First-principles data

Ti2TaMo2(0001) (R-3m) was studied in r²SCAN, where its surface energy σ equals 2.4 J m⁻².
Within r²SCAN, Tm2Ni2In(111) (Cmmm) (spin polarization neglected) is found to have a surface energy σ of 1.3 J m⁻².
Ba2TiVS6(10-10) (P-3m1) was studied in r²SCAN, where its surface energy σ equals 0.3 J m⁻².
Within r2SCAN+U, V2O3(100) (C2/c) is found to have a surface energy σ of 1.3 J m⁻².
AgBiOS(102) (P4/nmm) was studied in r2SCAN+rVV10, where its surface energy σ equals 0.8 J m⁻².
Ti2Mn3Ge(10-10) (P63/mmc) was studied in r²SCAN, where its surface energy σ equals 1.9 J m⁻².
Within r²SCAN, the (110) surface of BaPd3Au2 (Cmmm) is found to have a surface energy σ of 1.1 J m⁻².
Within r²SCAN, the (112) surface of TiPd2 (I4/mmm) is found to have a surface energy σ of 1.8 J m⁻².
Bi2Sb2S3(10-11) (R-3m) was studied in r2SCAN+rVV10 (remark: perhaps lowered by a distortion), where its surface energy σ equals 0.5 J m⁻².
Within r²SCAN, Yb3PbO(111) (Pm-3m) is found to have a surface energy σ of 1.1 J m⁻².
Mg2RhCu3(10-14) (R-3m) was studied in r2SCAN+rVV10, where its surface energy σ equals 1.7 J m⁻².
Within r2SCAN+rVV10, Bi4SnTe7(10-13) (P-3m1) is found to have a surface energy σ of 0.4 J m⁻².
B2 HfRu(210) (Pm-3m) was studied in r2SCAN+rVV10, where its surface energy σ equals 3.1 J m⁻².
Within r²SCAN, Ni2CrSe4(110) (Imma) is found to have a surface energy σ of 0.5 J m⁻².
Tc5Si3(321) (I4/mcm) was studied in PBEsol, where its surface energy σ equals 2.6 J m⁻².
NaB6(111) (Pm-3m) was studied in r²SCAN, where its surface energy σ equals 1.6 J m⁻².
TiP2S6(010) (Fdd2) was studied in r2SCAN+rVV10, where its surface energy σ equals 0.4 J m⁻².
Within r²SCAN, the (101) surface of Pb7Bi4Se13 (C2/m) is found to have a surface energy σ of 0.3 J m⁻².
Within r²SCAN, TiTa2C2(10-1) (C2/c) is found to have a surface energy σ of 2.1 J m⁻².
ErZr2Fe9(01-18) (R-3m) was studied in r²SCAN, where its surface energy σ equals 2.3 J m⁻².
pyrochlore Lu2V2O7(111) was studied in r²SCAN, where its surface energy σ equals 1.0 J m⁻².
Ni3B(011) (Pnma) (spin polarization neglected) was studied in r²SCAN, where its surface energy σ equals 2.5 J m⁻².
Ag8Zn3NiSc4F28(01-1) (P-1) was studied in r²SCAN (remark: may be polar), where its surface energy σ equals 0.6 J m⁻².
CsOsO3N(010) (Pnma) was studied in r²SCAN, where its surface energy σ equals 0.1 J m⁻².